Calculated properties

* Ca2N3P in Cmc2_1: DFT (r2SCAN) crystallographic density Dx 3.08 g/cm^3, energy relative to competing phases 99 meV/atom, energy of cohesion 4.88 eV atom⁻¹
* Br2OV in Imm2: r²SCAN+D4 crystallographic density Dx 4.37 g/cm^3
* Ga3Ti5 in P6_3/mcm: DFT (r2SCAN) crystallographic density Dx 5.66 g/cm^3, energy relative to competing phases 26 meV/atom, energy of cohesion 4.47 eV atom⁻¹, density of states at the Fermi energy 0.47 per eV per atom
* BaBeSi2O6 in P21: DFT (r2SCAN) crystallographic density Dx 3.99 g/cm^3, energy of cohesion 6.34 eV atom⁻¹
* alpha-GaGeTe: rev-vdW-DF2 crystallographic density Dx 5.28 g/cm^3, energy relative to competing phases 2 meV/atom; vs experimental value: density = 5.46 g/cm³ (rhombohedral, calculated from lattice parameters, X-ray)
* Br4Cl2Li3Sc in C2: DFT (r2SCAN) crystallographic density Dx 3.17 g/cm^3, energy relative to competing phases 9 meV/atom, energy of cohesion 3.62 eV atom⁻¹
* Cl4O25W9 in P2: DFT (r2SCAN) crystallographic density Dx 4.36 g/cm^3, energy relative to competing phases 33 meV/atom, energy of cohesion 6.03 eV atom⁻¹
* I4LiLu in P2/c: DFT (r2SCAN) crystallographic density Dx 4.93 g/cm^3, energy relative to competing phases 43 meV/atom, energy of cohesion 3.28 eV atom⁻¹
* Cl2HLuO in P2_1/m: r²SCAN+D4 crystallographic density Dx 5.19 g/cm^3
* BaCo4S4 in I4/m: DFT (r2SCAN) crystallographic density Dx 5.42 g/cm^3, energy relative to competing phases 156 meV/atom, energy of cohesion 4.36 eV atom⁻¹, density of states at the Fermi energy 0.61 per eV per atom
* CoTiAs2O6 in P42/n: r²SCAN+U crystallographic density Dx 3.39 g/cm^3, energy relative to competing phases 87 meV/atom
* Mn2NiO6Ra in Cm: r²SCAN+U crystallographic density Dx 5.88 g/cm^3, energy relative to competing phases 0 meV/atom
* BaFe4P12 in Im-3: DFT (PBE) crystallographic density Dx 4.97 g/cm^3, energy relative to competing phases 57 meV/atom, energy of cohesion 4.25 eV atom⁻¹, density of states at the Fermi energy 0.47 per eV per atom
* MnO4Os in C2/m: r²SCAN+U crystallographic density Dx 7.89 g/cm^3
* BeF2 in I4_132: DFT (r2SCAN) crystallographic density Dx 1.11 g/cm^3, energy of cohesion 5.25 eV atom⁻¹; vs experimental value: BeF2 (amorphous, vitreous): density = 2 g/cm³; BeF2 (phase not stated): cohesive energy = 359.4 kcal/mol (experimental atomization energy per formula unit)
* Al4Ge2OsY2 in I4/mmm: DFT (r2SCAN) crystallographic density Dx 5.91 g/cm^3, energy relative to competing phases -20 meV/atom, energy of cohesion 4.99 eV atom⁻¹, density of states at the Fermi energy 0.37 per eV per atom